DFT results

We ran r²SCAN+rVV10 on Al3PAsSb [P3m1] and found that its V/N is 24.0 Å3/atom. When ordered Hg$_{0.5}$Zn$_{0.5}$Al$_3$ [P4/mmm] is calculated with GGA-PBEsol, the V/N is 16.8 Å3/atom. We ran GGA-PBE on Be3InPAs2 [P-6m2] and found that its V/N is 17.3 Å3/atom. When HfZr$_2$TiO$_8$ [I$\bar{4}$2m] (-1% biaxial strain in the (110) plane) is calculated with GGA-PBEsol, the V/N is 10.8 Å3/atom.